Simulation summary

[r2SCAN+rVV10] Cu(110) (Fm-3m)/SnWO4(010) (Pnna) interface (remark: this method failed a lab check: work of separation): interfacial work of separation = 0.779 J m-2
[r2SCAN+rVV10] BaTiO3(100) (P4mm)/GeO2(100) (P4_2/mnm) interface: interfacial work of separation = 1.18 J m-2, shortest distance across the interface = 1.81 Å, interface dipole (ID) = -1.30 eV
[r2SCAN+rVV10] Fm-3m Pt(110) on Pnnm Bi2O2S(021) (remark: this method failed a lab check: work of separation): interfacial work of separation = 1.66 J m-2
[r2SCAN+rVV10] CoAl(110)/TaN-terminated ε-TaN-structured TaN(11−21) interface: interfacial work of separation = 3.25 J m-2, work of adhesion (capped at twice the metal surface energy) = 3.25 J m-2, θ_c = 77.5 deg, interface distance d_int = 2.02 Å